First-principles data

r2SCAN run on Hf5N6Nb in P-6m2, hexagonal, substitutional oxygen impurity at the nitrogen site (site 3 of 3), substitution level 1/24 finished: substitution energy = -1.12 eV
r2SCAN+SOC run on C3Ti2Zr in I4/mmm, tetragonal, substitutional nitrogen impurity at the carbon site (next to 2 Ti and 4 Zr), substitution level 1/15 finished: substitution energy = -2.47 eV
BEEF-vdW run on Mo4Si5Ti2 in C2/c, monoclinic, substitutional arsenic impurity at the silicon site (next to 6 Mo, 3 Si and 1 Ti), substitution level 1/20 (remark: doubtful: it includes the strain energy of another functional's geometry) finished: substitution energy = 0.92 eV
r2SCAN run on AgBi2Pd9 in P4/mmm, tetragonal, substitutional zinc impurity at the palladium site (site 2 of 4), substitution level 1/18 finished: substitution energy = -0.24 eV
PBEsol run on AlAuTi in I4mm, tetragonal, substitutional indium impurity at the aluminum site, substitution level 1/9 finished: substitution energy = 0.77 eV
PBEsol run on stannite Cu2SiTe4Zn, substitutional gallium impurity at the copper site, substitution level 1/8 (remark: doubtful) finished: substitution energy = 1.22 eV
rVV10 run on AtBi in C2/m, monoclinic, substitutional phosphorus impurity at the bismuth site (5-fold site), substitution level 1/12 finished: substitution energy = 1.27 eV
PBEsol run on TiRh3 in Pm-3m, Pt substituting for Ti, 1 in 8 finished: substitution energy = 2.66 eV
HSE06 run on B2CaInO6 in R-3, rhombohedral, substitutional silicon impurity at the boron site, substitution level 1/8 (remark: doubtful: the cell isn't fully relaxed) finished: substitution energy = -2.29 eV
r2SCAN+D3(BJ)-ATM run on orthorhombic LaGaO3 in Pnma, Ca substituting for La, 1 in 8 (remark: doubtful: it includes the strain energy of another functional's geometry) finished: substitution energy = 4.02 eV
PET-MAD-S 1.6 (machine-learned potential) run on InSb2Sn in R-3m, rhombohedral, substitutional magnesium impurity at the indium site, substitution level 1/7 finished: substitution energy = -0.31 eV
PET-OMat-S (machine-learned potential) run on ScPd4As2 in P42/mnm, Pb substituting for As, 1 in 8 finished: substitution energy = 1.07 eV
r2SCAN run on Sb3Sn in R-3m, rhombohedral, substitutional aluminum impurity at the antimony site, substitution level 1/24 finished: substitution energy = 0.68 eV
PET-OMAD-S (machine-learned potential) run on Al5CuTi6 in Cmmm, orthorhombic, substitutional niobium impurity at the titanium site (next to 6 Al, 2 Cu and 4 Ti), substitution level 1/18 finished: substitution energy = 0.15 eV
HSE06 run on Mg6GaAl in P4/mmm, Pb substituting for Al, 1 in 4 finished: substitution energy = -0.36 eV
PBEsol run on BaCu2O2 in I41/amd, tetragonal, substitutional boron impurity at the copper site, substitution level 1/12 finished: substitution energy = -0.71 eV